We ran HISS on MgRuGa (space group Pmmm) (+1.6% biaxial strain in the (100) plane) (remark: without LO-TO splitting) and found that its highest-frequency Γ mode without LO–TO splitting is 295 cm⁻¹.

When intermetallic ZrAgIn (space group P6₃/mmc) is calculated with SevenNet-l3i5 (machine-learned potential), the min. optical phonon freq. at Γ (imag. as negative) is 55.33 cm⁻¹.

We ran r²SCAN+D3(BJ) on K6F4BrCl (space group C2/m) and found that its εs is 5.4.

When the barium lutetium silver selenide BaLuAgSe₃ (space group Cmcm) is calculated with HSE06, the calculated smallest direct gap is 2.401 eV.

When the tungsten telluride W₃Te (space group Pm3̄n) is calculated with LDA, the atomic volume is 16.3 A^3/atom.

We ran GGA-PBEsol on the lanthanum platinum sulfide La₂PtS (space group R3̄m) and found that its near-Fermi-level density of states (DOS, window half-width ≈ 0.2 eV) is 0.738 states/eV per atom, its Fermi-surface average of vF is 2.684 10⁵ m/s, its modulus of rigidity (Hill average) is 26.92 GPa, its Young's modulus E in the Hill approximation is 72.15 GPa, its elastic stiffness constant C11 is 112.0 GPa and its elastic stiffness constant C12 is 47.39 GPa.

We ran GGA-PBEsol on Ga3NP2 (space group I-4m2) (-1% uniaxial strain along [001]) and found that its atomic volume is 16.8 A^3/atom.

We ran DD-r²SCANH on RbKLi2Se2 (space group P4mm) and found that its calculated smallest direct gap is 4.537 eV.

We ran HSE06 on intermetallic Ni₂AuGa (space group Fm3̄m) and found that its formation energy is -0.16 eV/atom.

We ran vdW-DF3-opt1 on Y3Zr2TiN6 (space group C2/m) and found that its near-Fermi-level density of states (DOS, window half-width ≈ 0.4 eV) is 0.291 states/eV per atom and its ΔE_mix vs. R3̄m YTiN₂ and R3̄m YZrN₂ is 13.96 meV per atom.

We ran r²SCAN+D3(BJ) on berndtite (SnS₂) (space group P3̄m1) (-2% strain applied along the [11̄00] axis) and found that its mean ε_trans is 0.543 %.

When Ga₇N₃Sb₄ (space group R3) is calculated with PET-OMat-S (machine-learned potential) (remark: without LO-TO splitting), the highest-frequency Γ mode without LO–TO splitting is 474 cm⁻¹.